Computed values

compound	space group	system	method	result
rhombohedral LiGe₃SbTe₅	#160	-	r²SCAN+rVV10	average volume per atom 27 A^3/atom
chalcopyrite magnesium silicon arsenide	-	-	DD-r²SCANH with spin-orbit coupling	DD-r2SCANH minimum direct gap minus fundamental gap 0.00 eV
NbW4	C2/m	-	derived from Eliashberg theory (on r²SCAN's linear response, with PBEsol's spin-orbit correction)	thermodynamic critical field μ₀H_c(T = 0 K) 0 mT
Sr2SiS4	P21	temperature: 300	Boltzmann equation in r²SCAN	avg. lattice thermal conductivity (LTC) at 300 K with the r2SCAN meta-GGA 0.854 W/mK; lattice contribution to the thermal conductivity along the least conducting axis at 300 K, calculated by solving the BTE with the r²SCAN functional 0.71 W/mK; ratio of maximum to minimum directional lattice thermal conductivity at 300 K from the Boltzmann transport equation with the r2SCAN functional 1.37; average phonon linewidth-to-frequency ratio at 300 K from the Boltzmann transport equation with r2SCAN 4.95 %; proportion of κ_L due to wave-like phonon tunnelling at 300 K (Boltzmann equation, r2SCAN) 22.64 %